DFT results

Q: What does AM05+U give for antiperovskite Co3InN?
A: The average DOS within approximately ±0.2 eV of the Fermi level is 0.732 states/eV per atom, the spin polarization ratio near the Fermi energy is -30.02 % and the maximum spin magnetic moment on a single atom is 0.792 μB.

Task: estimate the r2SCAN result for Ag2Au2SnPbO4 (space group C2).
Answer: max. Γ phonon freq. (computed cell) 553.0 cm^-1 and excess enthalpy over a mechanical mixture of C2/c AgAuPbO2 and C2/c AgAuSnO2 -3.977 meV atom⁻¹

Q: What does PBEsol give for AgGaSe2 (space group R-3m)?
A: The lowest zone-centre optic mode frequency (negative when imaginary) is 60.43 cm^-1.

Q: What does HSE06+D3(BJ) give for VNIF3 (space group P-1)?
A: The calculated smallest valence-to-conduction band gap at the same k-point is 2.909 eV, the G_Hill is 7.90 GPa, the VRH-averaged elastic modulus E is 20.56 GPa and the VRH Poisson's ratio is 0.301.

Q: What does PBEsol give for MgCd2HgS4 (space group I-42m)?
A: The conduction-band effective mass is 0.14 m_0.

Task: estimate the MS-B86bl result for SrAgAsO4 (space group Cmcm) (remark: doubtful: it includes the strain energy of another functional's geometry).
Answer: formation energy from the elements -1.52 eV/atom

Task: estimate the HSE06 result for Ca2O5I (space group C2).
Answer: formation energy from the elements -1.64 eV/atom

Task: estimate the r2SCAN+D3(BJ) result for Be2Zn4S2TeSe3 (space group C2) (remark: doubtful: it includes the strain energy of another functional's geometry).
Answer: formation energy from the elements -0.83 eV/atom

Q: What does r2SCAN give for LaLu3S4F4 (space group Imm2) (remark: without LO-TO splitting)?
A: The highest phonon wavenumber at q = 0 (without LO–TO splitting) is 421 cm^-1.

Task: estimate the r2SCAN result for TaV2SiC4 (space group P3m1).
Answer: atomic volume 11.8 Å³/atom

Q: What does PBEsol give for Mg2Zn3STe4 (space group R3m) (ε_biax = +1% in the (11-20) plane) (remark: doubtful)?
A: The static k value is 10.1.

Task: estimate the GW (G₀W₀@r2SCAN) result for GeClI (space group Pnma) (in the unit cell of SnClI).
Answer: calculated VBM–CBM gap 3.45 eV